Relaxed structures from a DFT study of interstitial Na at the Zn core of the 30° Shockley partial in ZnTe (F-43m)

They can include metastable forms and reference structures, such as a clean host or a free molecule. Learned potentials proposed many of the starting structures, and made any amorphous part.

The defect in the dipole's cell (NaTe288Zn288, net moment 1 μB), relaxed in r2SCAN:
577
Lattice="23.1802 -21.2111 1.0321 21.8721 21.2111 -1.1864 0 0 17.2967" pbc="T T T"
Te 11.875 10.108 -0.567
Zn 14.382 10.983 -0.454
Zn 29.387 11.08 -0.529
Te 29.389 13.698 -0.492
Te 16.927 6.583 -0.392
Te 24.451 6.619 -0.353
Zn 19.42 7.47 -0.353
Zn 26.924 7.529 -0.411
Te 19.409 10.124 -0.383
Te 26.907 10.161 -0.432
Zn 21.904 11.017 -0.378
Te 14.412 13.655 -0.446
Te 21.919 13.664 -0.352
Zn 16.925 14.529 -0.367
Zn 24.418 14.567 -0.384
Zn 24.514 3.98 -0.269
Te 24.457 17.208 -0.31
Zn 19.503 18.088 -0.265
Zn 22.224 0.437 -0.08
Zn 29.602 0.485 -0.111
Zn 14.734 0.341 -0.002
Zn 19.898 -3.099 0.105
Zn 27.426 -3.132 0.149
Te 17.426 -3.986 0.169
Te 32.583 -3.907 0.277
Te 15.007 -7.518 0.353
Zn 32.564 -6.607 0.371
Zn 12.473 -3.08 0.353
Zn 10.016 -6.626 0.59
Te 10 -4.023 0.642
Te 40.164 -4.023 0.742
Zn 35.125 -3.084 0.68
Zn 5.089 -3.089 0.811
Te 42.818 -0.463 0.899
Te 5.177 -0.442 0.931
Zn 2.733 0.457 1.031
Zn 40.362 0.451 0.952
Te 35.253 -0.408 1.077
Te 40.546 3.094 1.186
Zn 5.516 3.971 1.28
Zn 35.677 4.105 1.383
Te 35.677 6.713 1.424
Zn 8.107 7.461 1.484
Te 10.687 2.971 1.566
Zn 30.646 7.599 1.611
Te 30.648 10.213 1.615
Te 33.177 3.294 1.696
Zn 13.17 3.895 1.718
Te 13.15 6.57 1.672
Te 28.194 6.643 1.74
Te 15.647 10.116 1.719
Zn 25.652 11.044 1.738
Zn 28.153 14.587 1.687
Zn 28.233 4.012 1.843
Te 20.698 6.605 1.818
Zn 15.65 7.451 1.756
Zn 23.183 7.498 1.808
Te 23.163 10.142 1.782
Zn 18.149 10.998 1.775
Te 18.172 13.655 1.797
Te 25.659 13.681 1.767
Zn 20.676 14.547 1.815
Te 18.284 3.069 1.876
Te 25.785 3.085 1.898
Zn 20.763 3.957 1.899
Te 20.726 17.197 1.889
Zn 23.235 18.105 1.865
Zn 11.169 0.298 1.981
Te 23.493 -0.457 2.096
Te 30.932 -0.429 2.075
Zn 18.498 0.428 2.095
Zn 25.948 0.449 2.078
Te 16.051 -0.473 2.167
Te 26.152 -18.105 2.286
Zn 21.183 -17.212 2.314
Te 21.172 -3.981 2.276
Te 28.728 -3.974 2.337
Zn 16.167 -3.107 2.336
Zn 23.652 -3.103 2.263
Te 21.25 -14.568 2.393
Te 28.753 -14.578 2.406
Zn 23.759 -13.684 2.375
Te 23.775 -11.032 2.398
Zn 26.282 -10.161 2.417
Zn 18.784 -10.139 2.435
Te 18.751 -7.504 2.411
Te 26.269 -7.503 2.381
Zn 21.239 -6.624 2.363
Zn 28.774 -6.643 2.433
Zn 31.229 -3.101 2.38
Zn 16.309 -13.644 2.488
Te 31.301 -11.071 2.506
Te 16.29 -11.019 2.516
Zn 13.757 -6.644 2.531
Te 13.716 -4.03 2.483
Zn 33.807 -10.196 2.609
Te 33.823 -7.51 2.555
Zn 11.281 -10.14 2.681
Te 11.267 -7.524 2.723
Zn 36.344 -6.677 2.743
Zn 33.248 0.763 2.667
Te 36.404 -4.006 2.815
Zn 8.806 -3.099 2.848
Te 6.303 -3.997 2.948
Zn 38.939 -3.137 2.914
Te 8.858 -0.476 3.083
Te 39.135 -0.477 3.107
Zn 6.437 0.479 3.086
Zn 44.069 0.452 3.079
Te 1.474 -0.45 3.177
Zn 36.711 0.465 3.202
Te 6.775 3.107 3.446
Zn 39.352 4.012 3.369
Te 36.857 3.108 3.492
Zn 9.365 3.916 3.64
Zn 34.426 7.596 3.605
Te 9.352 6.587 3.671
Te 31.91 6.79 3.769
Zn 11.871 7.434 3.815
Te 11.88 10.119 3.76
Zn 29.39 11.078 3.797
Te 29.39 13.699 3.834
Te 14.507 3.047 3.936
Zn 31.877 4.206 3.852
Te 16.931 6.593 3.936
Zn 26.929 7.529 3.908
Te 19.41 10.128 3.941
Te 26.909 10.162 3.89
Zn 14.386 10.987 3.873
Zn 21.905 11.02 3.946
Te 14.414 13.656 3.881
Zn 24.418 14.569 3.939
Te 29.5 3.112 3.989
Zn 16.992 3.937 4.02
Te 24.454 6.619 3.97
Zn 19.424 7.476 3.973
Te 21.92 13.667 3.971
Zn 16.927 14.528 3.962
Te 24.457 17.21 4.011
Te 22.049 3.079 4.076
Zn 24.515 3.979 4.053
Zn 19.505 18.088 4.065
Zn 22.235 0.438 4.248
Zn 29.633 0.464 4.235
Te 12.353 -0.499 4.309
Te 19.776 -0.456 4.269
Te 27.2 -0.457 4.258
Zn 14.787 0.421 4.317
Te 24.933 -3.981 4.441
Zn 19.906 -3.098 4.431
Te 22.401 -18.11 4.466
Zn 24.924 -17.216 4.455
Te 24.998 -14.564 4.533
Te 22.501 -7.504 4.53
Zn 24.996 -6.633 4.532
Te 17.437 -3.99 4.498
Zn 27.421 -3.104 4.469
Te 17.523 -14.563 4.632
Zn 20.024 -13.674 4.565
Zn 27.519 -13.697 4.57
Te 20.027 -11.031 4.591
Te 27.54 -11.034 4.585
Zn 22.525 -10.151 4.559
Te 30.063 -7.5 4.609
Zn 17.495 -6.623 4.578
Te 32.595 -3.902 4.583
Zn 12.455 -3.107 4.635
Zn 30.058 -10.181 4.661
Zn 15.042 -10.14 4.692
Te 15.015 -7.519 4.683
Zn 32.567 -6.599 4.689
Te 12.541 -10.999 4.828
Zn 10.021 -6.642 4.909
Te 10.002 -4.031 4.981
Zn 35.146 -3.138 4.974
Te 40.166 -4.024 5.075
Zn 5.09 -3.09 5.129
Te 42.829 -0.465 5.237
Te 5.184 -0.443 5.238
Te 35.455 -0.48 5.345
Zn 40.374 0.449 5.294
Zn 2.738 0.459 5.346
Zn 33.158 0.74 5.258
Zn 10.042 0.299 5.406
Te 40.554 3.094 5.514
Zn 5.532 3.966 5.62
Zn 35.672 4.096 5.66
Te 35.679 6.708 5.735
Te 10.584 2.963 5.808
Zn 8.116 7.443 5.842
Te 33.186 3.265 5.918
Te 13.125 6.517 5.997
Zn 30.644 7.615 5.951
Te 15.639 10.097 6.044
Te 30.647 10.226 5.953
Zn 28.144 14.581 6.014
Zn 13.133 3.812 6.052
Zn 28.228 4.021 6.128
Te 20.701 6.607 6.142
Te 28.191 6.654 6.067
Zn 15.624 7.425 6.083
Zn 23.185 7.498 6.129
Te 23.162 10.141 6.106
Zn 18.142 10.987 6.101
Zn 25.651 11.041 6.061
Te 18.171 13.646 6.122
Te 25.652 13.676 6.09
Zn 20.676 14.542 6.14
Te 18.291 3.071 6.205
Te 25.782 3.09 6.225
Zn 20.768 3.959 6.224
Te 20.731 17.193 6.216
Zn 23.241 18.104 6.191
Te 23.498 -0.453 6.43
Te 31.045 -0.399 6.356
Zn 18.502 0.428 6.411
Zn 25.955 0.451 6.406
Te 16.055 -0.465 6.482
Te 26.161 -18.104 6.61
Zn 21.187 -17.211 6.641
Te 21.176 -3.979 6.604
Te 28.744 -3.959 6.647
Zn 16.156 -3.104 6.647
Zn 23.656 -3.098 6.588
Te 21.253 -14.566 6.717
Te 28.758 -14.582 6.737
Zn 23.761 -13.68 6.698
Te 23.778 -11.028 6.721
Zn 26.284 -10.154 6.739
Te 18.754 -7.502 6.739
Te 26.275 -7.496 6.702
Zn 21.241 -6.622 6.689
Zn 28.779 -6.627 6.748
Zn 31.24 -3.059 6.67
Zn 16.309 -13.646 6.807
Te 31.303 -11.081 6.841
Te 16.293 -11.021 6.841
Zn 18.786 -10.138 6.76
Zn 13.755 -6.625 6.846
Te 13.702 -4.011 6.799
Zn 33.804 -10.192 6.934
Te 33.821 -7.507 6.877
Zn 11.28 -10.129 7.009
Te 11.268 -7.514 7.054
Zn 36.343 -6.682 7.071
Te 36.4 -4.011 7.147
Zn 8.766 -3.062 7.152
Zn 38.932 -3.134 7.242
Te 6.285 -4.008 7.272
Te 39.115 -0.47 7.445
Zn 6.474 0.39 7.408
Zn 44.086 0.451 7.408
Te 1.491 -0.452 7.502
Te 8.868 -0.51 7.543
Zn 36.692 0.515 7.516
Zn 39.354 4.016 7.69
Te 6.759 3.054 7.782
Te 36.848 3.136 7.802
Zn 34.429 7.583 7.914
Zn 9.351 3.783 7.985
Te 9.36 6.505 8.012
Zn 31.899 4.119 8.081
Te 31.928 6.729 8.077
Zn 11.859 7.421 8.133
Te 11.875 10.107 8.079
Zn 29.386 11.085 8.128
Zn 26.923 7.534 8.229
Te 26.906 10.166 8.216
Zn 14.383 10.978 8.196
Te 14.414 13.648 8.206
Te 29.389 13.703 8.161
Te 14.491 3.009 8.264
Te 29.494 3.13 8.297
Zn 16.965 3.925 8.336
Te 16.927 6.585 8.258
Te 24.451 6.623 8.296
Zn 19.42 7.471 8.295
Te 19.409 10.124 8.267
Zn 21.905 11.017 8.271
Te 21.919 13.665 8.297
Zn 16.926 14.525 8.284
Zn 24.418 14.567 8.265
Te 24.457 17.208 8.34
Te 22.047 3.08 8.402
Zn 24.511 3.984 8.372
Zn 19.505 18.086 8.388
Te 12.336 -0.551 8.504
Zn 29.711 0.508 8.477
Te 19.764 -0.455 8.595
Te 27.268 -0.447 8.567
Zn 14.733 0.342 8.646
Zn 22.223 0.439 8.57
Te 22.406 -18.111 8.792
Zn 24.926 -17.217 8.777
Te 17.427 -3.984 8.818
Te 24.946 -3.973 8.763
Zn 19.899 -3.097 8.754
Zn 27.438 -3.1 8.78
Te 24.996 -14.563 8.857
Zn 20.026 -13.672 8.888
Zn 27.514 -13.692 8.891
Te 20.03 -11.03 8.915
Te 27.538 -11.029 8.907
Zn 22.529 -10.148 8.883
Te 22.507 -7.5 8.853
Te 30.058 -7.492 8.929
Zn 17.49 -6.618 8.902
Zn 25.003 -6.627 8.853
Te 32.578 -3.903 8.899
Te 17.525 -14.56 8.954
Zn 30.053 -10.168 8.979
Zn 15.038 -10.138 9.012
Te 15.009 -7.515 9.002
Zn 32.564 -6.601 9.011
Zn 12.473 -3.078 9.002
Te 12.54 -11.01 9.148
Zn 10.016 -6.623 9.24
Te 10 -4.021 9.291
Zn 35.117 -3.151 9.298
Te 40.166 -4.026 9.397
Zn 5.089 -3.089 9.46
Te 35.377 -0.462 9.625
Te 42.83 -0.466 9.559
Te 5.177 -0.442 9.581
Zn 40.377 0.45 9.617
Zn 2.732 0.457 9.684
Te 40.552 3.094 9.837
Zn 5.516 3.97 9.928
Zn 35.697 4.103 9.991
Te 35.678 6.711 10.058
Zn 8.106 7.46 10.132
Zn 33.185 0.74 10.156
Te 10.687 2.971 10.214
Te 33.183 3.295 10.246
Zn 30.656 7.588 10.249
Te 13.15 6.57 10.32
Te 30.652 10.205 10.269
Zn 28.152 14.588 10.339
Zn 13.169 3.895 10.367
Zn 28.218 4.03 10.439
Te 28.193 6.657 10.386
Zn 15.649 7.451 10.406
Te 15.646 10.116 10.371
Te 23.163 10.142 10.431
Zn 18.148 10.997 10.425
Zn 25.652 11.044 10.387
Te 18.171 13.654 10.448
Te 25.659 13.681 10.416
Te 18.284 3.07 10.525
Te 25.78 3.089 10.542
Zn 20.762 3.958 10.547
Te 20.698 6.606 10.467
Zn 23.183 7.499 10.455
Zn 20.676 14.546 10.465
Te 20.726 17.196 10.542
Zn 23.235 18.105 10.516
Zn 11.169 0.299 10.63
Te 23.506 -0.453 10.74
Te 30.979 -0.438 10.716
Zn 18.495 0.428 10.743
Zn 25.966 0.45 10.694
Te 16.049 -0.473 10.815
Te 26.151 -18.105 10.937
Te 21.177 -3.978 10.923
Zn 23.658 -3.099 10.906
Zn 21.188 -17.211 10.965
Te 21.252 -14.566 11.042
Zn 23.761 -13.682 11.024
Te 23.777 -11.03 11.046
Te 26.273 -7.499 11.027
Zn 21.242 -6.622 11.01
Te 28.738 -3.969 10.974
Zn 16.167 -3.107 10.985
Zn 31.247 -3.123 11.016
Te 28.753 -14.579 11.054
Zn 16.311 -13.645 11.128
Zn 26.283 -10.158 11.065
Zn 18.786 -10.138 11.082
Te 18.754 -7.502 11.059
Zn 28.778 -6.64 11.076
Te 13.716 -4.03 11.132
Te 31.3 -11.072 11.152
Te 16.291 -11.02 11.163
Te 33.821 -7.513 11.197
Zn 13.756 -6.645 11.179
Zn 33.807 -10.2 11.255
Zn 11.281 -10.141 11.329
Te 11.267 -7.526 11.373
Zn 36.342 -6.683 11.393
Te 36.395 -4.009 11.463
Zn 8.806 -3.099 11.497
Te 6.303 -3.997 11.598
Zn 38.932 -3.14 11.563
Te 8.859 -0.476 11.733
Zn 6.438 0.479 11.735
Zn 44.067 0.451 11.74
Te 1.473 -0.451 11.832
Te 39.106 -0.475 11.761
Zn 36.682 0.488 11.797
Zn 39.355 4.012 12.014
Te 6.775 3.108 12.094
Te 36.848 3.113 12.125
Zn 34.434 7.583 12.242
Zn 9.366 3.916 12.288
Te 9.352 6.588 12.319
Zn 31.872 4.147 12.409
Te 31.925 6.741 12.405
Te 11.879 10.12 12.409
Zn 29.392 11.072 12.446
Zn 11.871 7.435 12.464
Te 26.909 10.162 12.541
Zn 14.384 10.991 12.525
Te 14.409 13.662 12.536
Te 29.391 13.694 12.484
Te 14.506 3.047 12.585
Te 29.476 3.143 12.618
Te 16.931 6.592 12.585
Te 24.454 6.62 12.619
Zn 19.424 7.475 12.622
Zn 26.927 7.53 12.555
Te 19.41 10.127 12.591
Zn 21.905 11.019 12.596
Te 21.92 13.665 12.62
Zn 16.924 14.53 12.611
Zn 24.418 14.568 12.589
Te 22.05 3.079 12.724
Zn 16.991 3.937 12.669
Zn 24.515 3.981 12.696
Te 24.458 17.209 12.66
Zn 19.499 18.089 12.715
Zn 29.621 0.53 12.793
Te 19.777 -0.457 12.914
Te 27.218 -0.459 12.888
Zn 22.236 0.438 12.886
Te 12.353 -0.5 12.958
Zn 14.786 0.421 12.966
Te 22.4 -18.112 13.12
Zn 24.923 -17.217 13.106
Te 17.437 -3.992 13.146
Te 24.939 -3.978 13.087
Zn 19.906 -3.099 13.077
Zn 27.431 -3.114 13.108
Te 24.996 -14.565 13.183
Zn 20.022 -13.674 13.212
Zn 27.518 -13.7 13.219
Te 20.025 -11.032 13.239
Te 27.538 -11.037 13.233
Zn 22.524 -10.151 13.207
Te 22.502 -7.503 13.177
Zn 17.494 -6.625 13.225
Zn 24.998 -6.632 13.178
Te 32.582 -3.93 13.233
Te 17.519 -14.564 13.278
Zn 30.056 -10.189 13.309
Zn 15.04 -10.146 13.338
Te 15.014 -7.524 13.331
Te 30.057 -7.508 13.256
Zn 32.565 -6.628 13.338
Zn 12.455 -3.108 13.284
Te 12.539 -11.013 13.474
Zn 10.021 -6.644 13.558
Te 10.002 -4.033 13.629
Zn 35.12 -3.159 13.618
Te 40.159 -4.021 13.726
Zn 5.09 -3.089 13.778
Te 35.357 -0.464 13.933
Te 42.802 -0.463 13.89
Te 5.186 -0.443 13.888
Zn 40.341 0.45 13.953
Zn 2.741 0.459 13.996
Zn 10.043 0.299 14.055
Zn 33.09 0.688 14.124
Te 40.539 3.093 14.167
Zn 5.533 3.966 14.268
Zn 35.687 4.072 14.312
Te 35.669 6.685 14.383
Te 10.584 2.963 14.457
Zn 8.116 7.443 14.491
Te 33.16 3.241 14.56
Te 13.125 6.518 14.646
Zn 30.654 7.587 14.584
Te 30.653 10.203 14.596
Zn 13.133 3.813 14.701
Te 28.193 6.652 14.717
Zn 15.624 7.426 14.731
Te 15.639 10.098 14.693
Zn 18.141 10.988 14.749
Zn 25.65 11.039 14.711
Te 25.652 13.674 14.739
Zn 28.143 14.581 14.66
Zn 28.222 4.026 14.786
Te 20.701 6.605 14.79
Zn 23.184 7.497 14.779
Te 23.162 10.139 14.755
Te 18.171 13.647 14.77
Zn 20.676 14.543 14.788
Zn 23.24 18.104 14.838
Te 18.293 3.069 14.853
Te 25.782 3.088 14.872
Zn 20.769 3.958 14.873
Te 20.73 17.194 14.862
Te 30.929 -0.47 14.988
Zn 25.948 0.452 15.03
Te 16.056 -0.467 15.13
Te 23.495 -0.457 15.069
Zn 18.503 0.426 15.057
Zn 23.655 -3.103 15.233
Te 26.162 -18.105 15.259
Zn 21.179 -17.213 15.291
Zn 23.756 -13.684 15.347
Zn 21.238 -6.626 15.336
Te 21.174 -3.982 15.251
Te 28.728 -3.979 15.302
Zn 16.155 -3.106 15.294
Te 21.247 -14.568 15.366
Te 28.758 -14.583 15.386
Te 23.773 -11.032 15.369
Zn 26.28 -10.162 15.387
Zn 18.781 -10.144 15.408
Te 18.751 -7.507 15.387
Te 26.268 -7.504 15.351
Zn 28.773 -6.65 15.4
Te 13.701 -4.014 15.447
Zn 31.244 -3.167 15.352
Zn 16.302 -13.657 15.455
Te 31.303 -11.082 15.49
Te 16.286 -11.03 15.489
Te 33.819 -7.509 15.531
Zn 13.754 -6.629 15.494
Zn 33.805 -10.196 15.585
Zn 11.281 -10.137 15.655
Te 11.267 -7.522 15.701
Zn 36.336 -6.664 15.724
Te 36.376 -3.984 15.806
Zn 8.766 -3.063 15.8
Te 6.285 -4.009 15.92
Zn 38.917 -3.133 15.89
Te 1.486 -0.452 16.147
Te 39.044 -0.465 16.093
Zn 6.477 0.391 16.057
Zn 44.081 0.451 16.051
Te 8.87 -0.51 16.192
Zn 36.607 0.499 16.223
Zn 39.34 4.011 16.344
Te 6.76 3.055 16.431
Te 36.82 3.127 16.474
Zn 9.352 3.784 16.634
Zn 34.442 7.578 16.571
Te 9.361 6.506 16.661
Te 31.933 6.729 16.733
Zn 31.888 4.14 16.814
Zn 11.86 7.421 16.782
Te 14.491 3.008 16.912
Na 32.79 0.966 17.044
Te 29.49 3.113 16.956
Zn 16.966 3.924 16.983
Te 22.049 3.078 17.05
Te 12.338 -0.552 17.152
Te 19.765 -0.457 17.241
Te 27.202 -0.477 17.218
Te 22.403 -18.112 17.439
Zn 24.925 -17.217 17.424
Te 24.932 -3.985 17.413
Te 24.994 -14.564 17.504
Zn 20.019 -13.677 17.537
Zn 27.513 -13.694 17.54
Zn 22.523 -10.155 17.532
Te 22.5 -7.507 17.502
Zn 17.488 -6.62 17.55
Zn 24.996 -6.639 17.505
Te 17.514 -14.565 17.605
Te 20.024 -11.035 17.564
Te 27.537 -11.032 17.556
Zn 30.052 -10.171 17.629
Te 30.057 -7.495 17.582
Zn 15.038 -10.142 17.662
Te 12.539 -11.016 17.797
